{"formula": "Sc2CdS4", "sg": "I41/amd", "case": "Cu substituting for Cd, 1 in 4", "xc": "MACE-MPA-0 (machine-learned potential)", "ΔE_sub [eV]": 0.87}
{"formula": "monoclinic ordered Ga0.4Al0.6P0.8As0.2", "sg": "Cm, #8", "case": "neutral Ga vacancy (next to 3 As and 1 P), 30-atom host supercell, chemical potentials taken from the elemental phases", "xc": "DFT (PBEsol)", "remark": "doubtful", "defect formation enthalpy ΔH_f [eV]": 3.32}
{"formula": "YGe2TaO8", "sg": "I-4", "xc": "DFT (PBEsol)", "remark": "doubtful", "m_e* [m_e]": 1.22}
{"formula": "trigonal Co2AlSi2 (11-20)", "sg": "P-3m1, #164", "case": "slab thickness = 7.8 Å", "xc": "revPBE", "E_vac − E_F [eV]": 4.75}
{"formula": "MnP-type nickel monosilicide (001)", "sg": "Pnma, #62", "case": "slab thickness = 11.2 Å", "xc": "DFT (r2SCAN)", "remark": "doubtful: it includes the strain energy of another functional's geometry", "surface formation energy [J m⁻²]": 1.99}
{"formula": "tetragonal Zr2CN", "sg": "P4/mmm, #123", "case": "S-on-N substitution, 1-in-8 replacement", "xc": "DFT (PBE)", "DOS within ~0.4 eV of E_F [states/eV per atom]": 0.252}
{"formula": "orthorhombic ordered Mg0.25Cd0.5Zn0.25S", "sg": "Amm2, #38", "xc": "DFT (PBE)", "reciprocal of the direction-averaged inverse hole effective mass [m_e]": 0.533, "modulus of rigidity (Hill average) [GPa]": 15.39, "VRH-averaged elastic modulus E [GPa]": 42.05, "frequency of the highest optical mode at Γ in the computed cell [cm⁻¹]": 352.4, "VRH Poisson's ratio": 0.367, "longitudinal acoustic velocity (polycrystalline average) [km s⁻¹]": 4.450}
{"formula": "TiGeO4", "sg": "Cmmm", "xc": "DFT (PBE)", "length of lattice vector a [Å]": 6.478, "b-axis lattice constant [Å]": 6.505, "c lattice constant [Å]": 2.920, "density [g cm⁻³]": 4.979, "nearest-neighbor distance averaged over all atoms [Å]": 1.930, "mean nearest-neighbour (NN) distance of titanium for a coordination number of 6 [Å]": 1.968}
{"formula": "orthorhombic Ge5Si (100)", "sg": "Imm2, #44", "case": "H-terminated 8.1 Å slab", "xc": "DFT-LDA", "electron affinity (EA) [eV]": 2.95}
{"formula": "Ag5In3", "sg": "P-3m1", "xc": "DFT (r2SCAN)", "DOS within ~0.4 eV of E_F [states/eV per atom]": 0.305}
{"formula": "triclinic ordered In0.5Ga0.25Al0.25As0.5P0.5", "sg": "P1, #1", "case": "Pb-on-In substitution (site 1 of 4), 1-in-8 replacement", "xc": "PBE+D3(BJ)", "remark": "doubtful: it includes the strain energy of another functional's geometry", "ΔE_sub [eV]": 1.44}
{"formula": "Ta2Si", "sg": "I4/mcm", "xc": "DFT (PBEsol)", "DOS within ~0.2 eV of E_F [states/eV per atom]": 0.556}
{"formula": "chalcopyrite zinc germanium arsenide", "sg": "I-42d, #122", "xc": "DFT (PBE)", "length of lattice vector a [Å]": 5.751, "c lattice constant [Å]": 11.36, "density [g cm⁻³]": 5.087, "nearest-neighbor distance averaged over all atoms [Å]": 2.480, "mean nearest-neighbour (NN) distance of germanium for a coordination number of 4 [Å]": 2.481, "lab value": "a = 5.672, c = 11.153 Å (chalcopyrite, 298 K), density 5.26 g/cm³ (298 K, pycnometry)"}
{"formula": "hexagonal PdNiSi (10-10)", "sg": "P-62m, #189", "case": "slab thickness = 5.3 Å", "xc": "DFT (r2SCAN)", "DOS within ~0.2 eV of E_F [states/eV per atom]": 0.384}
{"formula": "TiRhCoAl", "sg": "P4mm", "case": "(110) surface, 8.5 Å film", "xc": "DFT (PBEsol)", "E_vac − E_F [eV]": 4.53}
{"formula": "monoclinic gallium(III) selenide (010)", "case": "slab thickness = 12.0 Å", "xc": "DFT (PBE)", "surface formation energy [J m⁻²]": 0.30}
{"formula": "monoclinic ordered Hf0.6Zr0.4S1.8Se0.2", "sg": "Cm, #8", "case": "freestanding sheet, thickness 1 layer", "xc": "rVV10", "IP [eV]": 6.33}
{"formula": "rhombohedral GeSb2SeTe3", "sg": "R3m, #160", "case": "neutral Te vacancy (next to 6 Sb), biaxial ε_∥ = -1.5%, (0001) plane in the ordered lattice's basis, cell size 28 atoms, μ_i at pure-element values", "xc": "PET-OMat-S (machine-learned potential)", "remark": "doubtful: it includes the strain energy of another functional's geometry", "defect formation enthalpy ΔH_f [eV]": 1.40}
{"formula": "tetragonal Hf2CN (110)", "sg": "P4/mmm, #123", "case": "slab thickness = 6.8 Å", "xc": "DFT (PBEsol)", "E_vac − E_F [eV]": 2.90}
{"formula": "alpha-quartz silica", "xc": "DFT (PBE)", "calculated VBM–CBM gap [eV]": 5.87, "lab value": "band gap 9.0 eV (quartz, approximate)"}
{"formula": "germania", "case": "film, in (0001) orientation,, ≈10 Å thick, O → Se substitution at the outermost O sites", "xc": "DFT-LDA", "IP [eV]": 5.59}
{"formula": "tetragonal FePdNi2", "sg": "P4/mmm, #123", "xc": "DFT (PBEsol)", "DOS within ~0.4 eV of E_F [states/eV per atom]": 0.866, "electron spin polarization in an energy window around E_F [%]": -61.27, "maximum atom-resolved spin moment [μ_B]": 3.049}
{"formula": "Ru3RhCo2Al6", "sg": "Cmmm", "xc": "WC", "remark": "doubtful: it includes the strain energy of another functional's geometry", "ΔE_f [eV/atom]": -0.71}
{"formula": "orthorhombic Ru5CuAl6", "sg": "Cmmm, #65", "case": "neutral Al vacancy (next to 6 Al and 8 Ru), 24-atom supercell", "xc": "DFT (PBEsol)", "mean radial displacement of the defect's first coordination shell (positive outward) [Å]": -0.030, "maximum host-atom displacement Δr_max [Å]": 0.112}